DFT results

Compound, Symmetry, Theory, Debye temperature (elastic) [K]
HfTiS4, Imma, PET-OMAD-S (machine-learned potential), 296.4
scandium indium aluminum nitride ScInAl2N4, "R-3m, #166", SOGGA, 794.9
ordered Sn0.375Ge0.25Si0.375, "P3m1, #156", GGA-PBEsol, 274.4
WTi2Pt, P4/mmm, LDA, 354.6
Cd3ZnTe4, R3m, GGA-PBEsol, 171.5
cesium rubidium thallium chloride CsRb2TlCl4, "I4/mmm, #139", GGA-PBEsol, 144.6
nickel mercury antimonide Ni4HgSb, "C2/m, #12", HSE06, 243.8
TaNb3N4, Cm, PET-OMAD-S (machine-learned potential), 652.2
Au2KCs3AsP, "Pm, #6", PET-MAD-S 1.6 (machine-learned potential), 116.2
GdGaO3, R3c, MACE-MPA-0 (machine-learned potential), 404.0
MgScZr, I4mm, GGA-PBEsol, 342.0
ordered BeSe0.5Te0.5, "I-42d, #122", LDA, 391.2
InAl4NPAs3, "Cm, #8", GFN1-xTB (tight binding), 319.9
InAl2P2Bi, "Cm, #8", GGA-PBEsol, 292.7
Sc2HfP2, Immm, HSE06, 358.5
K5H4Cl, "Immm, #71", SOGGA, 288.8
cesium scandium oxide CsScO2, "P63/mmc, #194", LDA, 432.4
Zr2MoAg intermetallic, "P4/mmm, #123", GGA-PBEsol, 254.7
B2NP, "P-4m2, #115", GGA-PBEsol, 1304
BeGePAs, "Cc, #9", GGA-PBEsol, 466.5
Au2In intermetallic, "I4/mmm, #139", AM05, 142.2
Ga4PAsSb2, "Pmm2, #25", PET-OMat-S (machine-learned potential), 286.1
AlPS2Te2, "P1, #1", PET-OMAD-S (machine-learned potential), 184.7
Ti2NiPtGe2, P-4m2, PET-OMAD-S (machine-learned potential), 387.5